Computed values

HfWO₄ (Cmmm), (100) face, film 10.2 angstroms in thickness / DFT-r2SCAN / workfunction 4.73 eV
Zn₂SeTe (P3m1) / Stillinger-Weber (force field) / C44 28.31 GPa / Poisson's ratio (Voigt–Reuss–Hill average) 0.316 / longitudinal wave speed c_L in a polycrystal 4.722 km/s / S-wave velocity of the polycrystalline material 2.448 km/s / elastic-constant Debye temperature T_D 276.6 K
In₃Ga₂P₄As (Imm2), (010) face, film 6.1 angstroms in thickness / DFT-r2SCAN (remark: doubtful: it includes the strain energy of another functional's geometry) / specific surface energy 0.79 J m⁻²
Ti₃CN₂ (P2₁/m) / MACE-MPA-0 (machine-learned potential) (remark: without LO-TO splitting) / top zone-centre optical mode 646 cm-1